At the PBEsol level, Mg2STe (space group I-42d, tetragonal) (at 1 GPa) (remark: without LO-TO splitting) shows a highest phonon wavenumber at q = 0 (without LO–TO splitting) of 346 cm^-1.
At the r2SCAN+D3(BJ) level, Pt3RhCu2Al6 (space group I4mm, tetragonal) (+1% biaxial strain in the (001) plane) shows an average DOS within approximately ±0.4 eV of the Fermi level of 0.329 states/eV per atom, an elastic strain energy of 1.504 meV atom⁻¹ and a mean in-plane stress (negative in compression) of 2.007 GPa.